## HfSiO4 [I41/amd], +0.5% uniaxial strain along [001]
PBEsol results
strain-induced change in total energy: 0.298 meV/atom
uniaxial tensile stress (negative in compression): 1.965 GPa